According to r²SCAN-D4//ωB97X-D3(BJ), the gas-phase dissociative ionization e⁻ + BO(OH) → B(OH)⁺ + O + 2 e⁻ (remark: not checked against measurements) has a thermochemical threshold at 0 K of 17.21 eV. According to ωB97M-V//ωB97X-D3(BJ), the gas-phase dissociative electron attachment e⁻ + Sn(GeH3)Cl3 → SnCl3 + GeH3⁻ (remark: not checked against measurements) has a thermochemical threshold at 0 K of 0.99 eV. At the r²SCAN-D4//ωB97X-D3(BJ) level, the gas-phase dissociative electron attachment e⁻ + PMe2 → PMe + CH3⁻ (remark: not checked against measurements) shows a thermochemical threshold at 0 K of 2.85 eV. According to CCSD(T)//ωB97X-D3(BJ), the gas-phase ion-pair formation e⁻ + SbH2(tBu) → SbH(tBu)⁺ (rearranged) + H⁻ + e⁻ (remark: not checked against measurements) has a thermochemical threshold at 0 K of 9.66 eV. According to B2GP-PLYP-D3(BJ)//ωB97X-D3(BJ), the gas-phase dissociative ionization e⁻ + ZnCl(OSiH3) → ZnCl + SiH3O⁺ (rearranged) + 2 e⁻ (remark: not checked against measurements) has a thermochemical threshold at 0 K of 10.55 eV. According to r²SCAN-D4//ωB97X-D3(BJ), the gas-phase dissociative ionization e⁻ + Si(SiCl3)Cl2 → SiCl2⁺ + SiCl3 + 2 e⁻ (remark: not checked against measurements) has a thermochemical threshold at 0 K of 10.99 eV. At the PBE0-D3(BJ)//ωB97X-D3(BJ) level, the gas-phase dissociative ionization e⁻ + MoO(acac)2 → MoO(acac) + acac⁺ (rearranged) + 2 e⁻ (acac: acetylacetonato) (remark: not checked against measurements; a ground state's spin is unsure) shows a thermochemical threshold at 0 K of 12.51 eV. According to CCSD(T)//ωB97X-D3(BJ), the gas-phase dissociative electron attachment e⁻ + WH5 → WH4 + H⁻ (remark: not checked against measurements) has a thermochemical threshold at 0 K of 1.65 eV. According to r²SCAN-D4//ωB97X-D3(BJ), the ionizing electron–WCl5(AsH3) collision in the gas phase that yields the WCl5 cation, a neutral AsH3 fragment and 2 free electrons (remark: not checked against measurements) has a thermochemical threshold at 0 K of 8.78 eV. According to PBE0-D3(BJ)//ωB97X-D3(BJ), the gas-phase dissociative ionization e⁻ + FeCpCl(CO)2 → FeCl(CO)2⁺ + Cp + 2 e⁻ (remark: not checked against measurements) has a thermochemical threshold at 0 K of 10.35 eV. According to ωB97M-V//ωB97X-D3(BJ), the EI fragmentation of gaseous Cu(C2H4) to Cu⁺ (Cu(C2H4) + e⁻ → Cu⁺ + C2H4 + 2e⁻) (remark: not checked against measurements) has a thermochemical threshold at 0 K of 7.92 eV. According to ωB97M-V//ωB97X-D3(BJ), the gas-phase ion-pair formation e⁻ + InH(OtBu) → In(OtBu)⁺ + H⁻ + e⁻ (remark: not checked against measurements) has a thermochemical threshold at 0 K of 8.30 eV. According to B2GP-PLYP-D3(BJ)//ωB97X-D3(BJ), the capture of a free electron by vapor-phase Ni(CO)2(PH3) with dissociation to Ni(CO)2⁻ + PH3 (remark: not checked against measurements; the double hybrid and the other functionals disagree; spin-contaminated) has a thermochemical threshold at 0 K of 2.77 eV. According to PBE0-D3(BJ)//ωB97X-D3(BJ), the gas-phase dissociative electron attachment e⁻ + TaMeCl4 → TaMeCl3 + Cl⁻ (remark: not checked against measurements) has a thermochemical threshold at 0 K of 0.33 eV. According to CCSD(T)//ωB97X-D3(BJ), the HfF3 + Cl⁺ + 2e⁻ channel in the electron ionization of gas-phase HfF3Cl (remark: not checked against measurements) has a thermochemical threshold at 0 K of 18.19 eV. At the r²SCAN-D4//ωB97X-D3(BJ) level, the gas-phase electron-impact dissociative ionization e + MoH2F3 → MoHF3⁺ + H + 2e (remark: not checked against measurements) shows a thermochemical threshold at 0 K of 11.13 eV.